DFT results

| crystal | symmetry | case | method | magnetization M [μ_B/atom] |
|---|---|---|---|---|
| CoPd3 | P4/mmm, No. 123 | (110) face, 7.6 Å film | PBEsol+SOC | 0.7 |